Calculated properties

Crystal; Space group; Functional; Result
Am2Ge2O7; Fd-3m, #227; DFT (r2SCAN); m(Am) 5.24 μ_B
Mn4LaSi2; P4_2/mnm, #136; DFT (r2SCAN); "principal EFG component Vzz at the La site 1.74 ×10²¹ V/m²; (Vxx − Vyy)/Vzz at the La site 0.07; La quadrupolar coupling magnitude 8.65 MHz; highest pure quadrupole resonance frequency of lanthanum 1.85 MHz; principal EFG component Vzz at the Mn site 2.00 ×10²¹ V/m²; (Vxx − Vyy)/Vzz at the Mn site 0.46"
Al3Rh2V; P4/mmm, #123; DFT (r2SCAN); "average V Bader charge 0.07 e; average Rh Bader charge -2.26 e; average Al Bader charge 1.48 e"
LaInGa; P3m1; DFT (r2SCAN); "interband imaginary permittivity ε″ at 0.5 eV 14; interband imaginary permittivity ε″ at 0.75 eV 18; interband imaginary permittivity ε″ at 1 eV 23; interband imaginary permittivity ε″ at 1.25 eV 29; interband imaginary permittivity ε″ at 1.5 eV 18; interband imaginary permittivity ε″ at 2 eV 15"
PdCoV2; P4/mmm, #123; DFT (r2SCAN); "small-sphere absorption in water over the 400–700 nm range 10 μm²/μm³; small-sphere absorption in water over the 700–1350 nm range 3.5 μm²/μm³"
BaLa2F8; C2/m; hybrid DFT (HSE06); "computed direct band gap 8.35 eV; computed band gap including spin-orbit coupling 8.33 eV"
Ti6SiN4; Cmcm, #63; DFT (r2SCAN); "interband imaginary permittivity ε″ at 3 eV 8.4; interband imaginary permittivity ε″ at 5 eV 7.9"
Hf2Ta4Ga3C3; C2/c; DFT (r2SCAN); "average Bader volume per Hf atom 13.2 Å^3; average Bader volume per Ta atom 14.0 Å^3; average Bader volume per Ga atom 19.7 Å^3; average Bader volume per C atom 11.7 Å^3"
AgOsF6; R-3; DFT (r2SCAN); "average Ag Bader charge 0.90 e; average Os Bader charge 2.74 e; average F Bader charge -0.61 e"
CrCm2N4; Pnma, #62; DFT (r2SCAN); V/N 13.5 A^3/atom
AlZn2Ir2NiZr3; Amm2, #38; DFT (r2SCAN); "interband imaginary permittivity ε″ at 3 eV 15; interband imaginary permittivity ε″ at 5 eV 9.4"
RaMg(CO3)2; R-3m; hybrid DFT (HSE06); computed energy gap 6.14 eV